Calculated properties

RPBE gives the point defect V_{O}× (4-fold site) in magnesium titanium oxide (MgTiO₃) [C2/m] (30-atom supercell, elemental reference states) a formation enthalpy of 5.50 eV.

r2SCAN gives the point defect V_{Sb}× (site 1 of 5) in Al₃In₃AsSb₅ [Pmm2] (24-atom supercell, elemental reference states) a formation enthalpy of 3.02 eV.

SevenNet-l3i5+D3(BJ) (machine-learned potential) gives a neutral H interstitial in SnGe3 [P3m1] (32-atom cell, Ge-rich) a formation enthalpy of 0.74 eV.

PBE predicts that a neutral Ga interstitial in GaP [R-3m] (28-atom cell, Ga-rich) has a formation enthalpy of 2.72 eV.

PBE gives the point defect Br_{I}× in a sheet of Y₂C₂IBr (24-atom supercell, elemental reference states) a formation enthalpy of -0.66 eV.

PBEsol gives a neutral Ti-on-Nb antisite in TiNbCo4 [F-43m] (24-atom cell, from the pure elements) a formation enthalpy of -0.43 eV.

LDA gives the point defect V_{N}× (next to 2 Ge and 1 Si) in ordered Ge₁.₅Si₁.₅N₄ [R3] (28-atom supercell, elemental reference states) (remark: doubtful) a formation enthalpy of 3.67 eV.

SevenNet-l3i5 (machine-learned potential) predicts that a neutral Zn vacancy (site 4 of 5) in Zn5S3Se2 [Cm] (30-atom cell, from the pure elements) has a formation enthalpy of 3.52 eV.

PET-OMat-S (machine-learned potential) gives the point defect Nb_{Hf}× in hafnium tantalum niobium carbide (HfTaNbC₃) [Imm2] (30-atom supercell, elemental reference states) a formation enthalpy of 1.09 eV.

r²SCAN+rVV10 gives the point defect Se_{Te}× in Pt₂S₂SeTe [P3m1] (24-atom supercell, elemental reference states) (remark: doubtful: it includes the strain energy of another functional's geometry) a formation enthalpy of -0.18 eV.

SevenNet-l3i5 (machine-learned potential) predicts that the point defect As_{P}× in CuAu-ordered GaP₀.₅As₀.₅ [P-4m2] (32-atom supercell, elemental reference states) has a formation enthalpy of 0.14 eV.

PET-MAD-S 1.6 (machine-learned potential) predicts that the point defect Bᵢ× in hafnium zirconium titanium nitride (HfZr₂TiN₄) [R3m] (32-atom supercell, elemental reference states) has a formation enthalpy of 4.65 eV.

PBEsol gives the point defect V_{Hf}× in Hf₂TiZrC₂N₂ [P4/mmm] (32-atom supercell, elemental reference states) a formation enthalpy of 6.93 eV.

r2SCAN predicts that the point defect V_{La}× in orthorhombic ScLaO₃ [Pnma] (40-atom supercell, elemental reference states) (remark: doubtful: it includes the strain energy of another functional's geometry) has a formation enthalpy of 13.60 eV.

TPSS gives a neutral Cr vacancy in TaMo2CrN4 [P-6m2] (32-atom cell, from the pure elements) (remark: doubtful: it includes the strain energy of another functional's geometry) a formation enthalpy of 1.83 eV.

PBEsol predicts that a neutral N vacancy (site 3 of 8) in SiGe5N8 [Pm] (28-atom cell, from the pure elements) has a formation enthalpy of 2.63 eV.

PET-OMat-S (machine-learned potential) predicts that the point defect Sb_{As}× (site 2 of 4) in Ga₇PAs₄Sb₂ [Cm] (42-atom supercell, elemental reference states) has a formation enthalpy of 0.44 eV.

r2SCAN predicts that the point defect V_{S}× (next to 3 Cr) in chromium niobium sulfide (CrNbS₄) [P-6m2] (24-atom supercell, elemental reference states) (remark: doubtful: it includes the strain energy of another functional's geometry) has a formation enthalpy of -0.51 eV.

PET-MAD-S 1.6 (machine-learned potential) predicts that the point defect V_{Rh}× (site 1 of 2) in rhodium platinum boride (Rh₅PtB₆) [R32] (24-atom supercell, elemental reference states) has a formation enthalpy of 2.50 eV.

SevenNet-l3i5 (machine-learned potential) predicts that the point defect V_{Te}× (site 6 of 7) in ordered MoSe₀.₂₅Te₁.₇₅ [P3m1] (36-atom supercell, elemental reference states) (remark: doubtful: it includes the strain energy of another functional's geometry) has a formation enthalpy of 1.83 eV.

PBE gives the point defect V_{Se}× (next to 3 Mo) in MoWSe₂Te₂ [P3m1] (24-atom supercell, elemental reference states) (remark: doubtful: it includes the strain energy of another functional's geometry) a formation enthalpy of 3.01 eV.

Experimentally, Fe (α, Im-3m) has a vacancy formation energy of 1.6 eV (paramagnetic). PBE predicts that the point defect V_{Fe}× in Fe [I4/mmm] ((001) biaxial strain ε = -1%, 32-atom cell, relative to the pure elements) has a formation enthalpy of 2.02 eV.

PBE gives the point defect V_{Si}× in HfSiSe [P4/nmm] (24-atom supercell, elemental reference states) a formation enthalpy of 2.26 eV.

r2SCAN predicts that the point defect Si_{Ge}× in GeSi₄C [Imm2] (30-atom supercell, elemental reference states) (remark: doubtful: it includes the strain energy of another functional's geometry) has a formation enthalpy of -0.44 eV.

LDA predicts that the point defect V_{Sc}× (6-fold site) in Sc₂Sr₂CAs₂ [P-6m2] (28-atom supercell, elemental reference states) (remark: doubtful: it includes the strain energy of another functional's geometry) has a formation enthalpy of 4.45 eV.

SevenNet-l3i5 (machine-learned potential) predicts that the point defect V_{P}× (site 4 of 5) in Nb₄Ta₂AsP₅ [Cm] (36-atom supercell, elemental reference states) has a formation enthalpy of 3.31 eV.

PBE gives the point defect V_{Ru}× in ruthenium bromide (RuBr₃) [P6₃/mcm] (24-atom cell, Ru-rich growth conditions) (remark: doubtful: it includes the strain energy of another functional's geometry) a formation enthalpy of 1.09 eV.

RPBE predicts that the point defect V_{Mo}× in tungsten molybdenum silicide (W₂MoSi₆) [C222] (36-atom supercell, elemental reference states) (remark: doubtful: it includes the strain energy of another functional's geometry) has a formation enthalpy of 2.39 eV.

r²SCAN+D3(BJ) gives the point defect V_{Ta}× (next to 3 S and 3 Se) in Mo₂Ta₂SSe₇ [P3m1] (36-atom supercell, elemental reference states) a formation enthalpy of 4.26 eV.

PBE+D3(BJ) gives the point defect V_{Se}× in 1T-PtSe₂ [P-3m1] (Pt-rich chemical potentials, 27 atoms per supercell, biaxial ε_∥ = -2% in (0001)) a formation enthalpy of 1.55 eV.

MACE-MPA-0 (machine-learned potential) predicts that the point defect V_{Al}× (site 2 of 2) in indium gallium aluminum oxide (InGaAl₂O₆) [R3] (40-atom supercell, elemental reference states) has a formation enthalpy of 10.44 eV.

r2SCAN gives the point defect Hg_{Ti}× in A15 HgTi₃ (32-atom cell, Ti-rich growth conditions) (remark: doubtful: it includes the strain energy of another functional's geometry) a formation enthalpy of 1.75 eV.